Crystal; Space group; Case; Functional; Remark; Result
CaAlGeN3; Cc; -; r2SCAN meta-GGA; -; "modulus of rigidity 85 GPa; Young's modulus of elasticity 217 GPa"
Sr29Ac2O32; C2/m; (110) surface; r2SCAN meta-GGA; may be polar; E_surf 0.79 J/m²
ordered Cs0.5Rb0.5SnI2.5Br0.5; Pmc2_1; -; r²SCAN+rVV10; -; bulk modulus K 17 GPa
Er3ZnN; Pnma; -; r2SCAN meta-GGA; -; "density ρ 9.56 g/cc; ΔE vs. competing phases -23 meV/atom; total density of states (TDOS) at EF 0.11 per eV per atom"
Zr2Cu2Zn15; R-3m; (10-14) surface; r2SCAN meta-GGA; -; workfunction 4.30 eV
Mg3In4; R-3; (02-21) surface; r²SCAN+rVV10; -; E_surf 0.63 J/m²
Pd2PtB; Pnma; -; r2SCAN meta-GGA; -; formation energy from the elements -0.23 eV/atom
MoRu5Al7; P4/nmm; -; r2SCAN meta-GGA; -; "majority-minus-minority spin polarisation of the current 0.00 %; lowest Drude plasma frequency in any crystal direction 0.83 eV; plasma frequency maximized over polarization directions 4.74 eV; ρλ 17.7 10⁻¹⁶ Ω m²; best-axis ρλ product 12.1 10⁻¹⁶ Ω m²; highest ρλ among the transport axes 252.1 10⁻¹⁶ Ω m²"
Pd2Sn3; P6_3/mmc; (10-11) surface; r2SCAN meta-GGA; -; E_surf 0.88 J/m²
CsBiTe2; P6_3/mmc; (10-10) surface; r²SCAN+rVV10; -; E_surf 0.34 J/m²
Ba2ZnWO6; Fm-3m; -; an optimally tuned hybrid with spin-orbit coupling; -; calculated energy gap 4.90 eV
GaTiO3; C2/m; -; r2SCAN meta-GGA; -; bulk modulus K 170 GPa
CaPaBi2; R-3m; -; r2SCAN meta-GGA; -; bulk modulus K 47 GPa
BiCuS; P1; -; r2SCAN meta-GGA; -; "modulus of rigidity 12 GPa; Young's modulus of elasticity 32 GPa"
ordered Li4Ba1.5Ca1.5Si2N6; C2/m; -; r²SCAN+rVV10; -; average volume per atom 12.4 Å^3/atom
Cd3Zn4Al4Se12; P1; neutral Cd vacancy, Cd-rich; r2SCAN meta-GGA; -; formation energy 0.56 eV
BiGeTeSeI; R3m; -; r²SCAN+D4; -; magnetic moment 0.00 μB/atom
Nb2O3; R-3c; (01-12) surface; r2SCAN meta-GGA; -; E_surf 0.93 J/m²
MoO3; I23; ion: O, by: vacancy, directions: 1; HSE06 (on a learned potential's structures, which DFT didn't relax again where its forces were small, with any size correction from that potential's own relaxations, and in HSE06's lattice); -; activation energy for oxygen migration by the vacancy mechanism along the most favourable path, calculated with HSE06 0.13 eV
FeCo5Ge2; P4/mmm; -; r2SCAN meta-GGA; -; bulk modulus K 187 GPa
VAl; P4/mmm; -; r2SCAN meta-GGA; -; formation energy from the elements -0.30 eV/atom
orthorhombic SrRuO3; -; neutral oxygen vacancy; r2SCAN meta-GGA; -; net magnetic moment of the vacancy supercell relative to the pristine supercell 0.00 Bohr magnetons
NdAgCl4; P4/nbm; -; HSE06 hybrid DFT; 4f levels left out; calculated lowest direct bandgap 4.78 eV
2H-VSe2; P6_3/mmc; -; r²SCAN+rVV10; -; E_exf 21.1 meV/Å^2